First-principles data

crystal	symmetry	method	modulus of rigidity (G) [GPa]	Young's modulus (Y) [GPa]
Sc3GaO	Pm-3m	r²SCAN+rVV10	76	187
Ti6CO2	P-31m	r2SCAN	80	212
SrIn2Te2Se2	Cccm	r²SCAN+rVV10	10	26
MgPt2Al	P4/mmm	r2SCAN	74	193
LaTa3O9	Pnma	r2SCAN	104	263
rock salt YTe	Fm3̄m	r2SCAN	26	69
CuGaSnS₄	P4₁22	r²SCAN+rVV10	40	104
CrGe₂	P6₂22	r2SCAN	58	134
Cu₃Co₃Te₂O₁₂	R3̄	r²SCAN+U	69	182
CaFe₂P₂	I4/mmm	PBEsol	97	225
WCoB	Pnma	r2SCAN	215	536
SrCo₂V₂O₈	I4₁/acd	r²SCAN+U	39	103
Ba3CoSb2O9	P63/mmc	r²SCAN+U	46	123
ThRhSb	F4̄3m	r2SCAN	47	125
Sc₃C₄	P4/mnc	r2SCAN	91	226
Ca2ZnAsN	P21/m	r2SCAN	42	103
LiNiRuSi	F4̄3m	r2SCAN	114	286
Sc2NiSi3	P6/mmm	r2SCAN	75	185
CuMnInSe₃	C222₁	r²SCAN+rVV10	19	52
YPd₃Ga₂	P6/mmm	r2SCAN	59	155
LaAu₄Cd₂	I4/mmm	r2SCAN	30	82
WRu₃	P6̄m2	r2SCAN	145	379
KNaO	P4/nmm	r²SCAN+rVV10	21	53
Cs₂Mo₄O₁₃	P1̄	r²SCAN+rVV10	13	35
Cr3GeN	P-421m	PBEsol	108	282
ordered Cd₀.₂₅Zn₀.₇₅O	Pmn2₁	r2SCAN	33	92
ZrPd2Al5	I4/mmm	r2SCAN	84	206
Zr₃OsO	Cmcm	r2SCAN	81	210
InAl₂P₃	Cc	r2SCAN	45	115
Li₄Mn₃V₃Sb₂O₁₆	P1	r²SCAN+U	69	178
LiSb₂(PO₄)₃	P2₁/c	r²SCAN+rVV10	36	88
HfTa5C5	C2/m	r2SCAN	184	455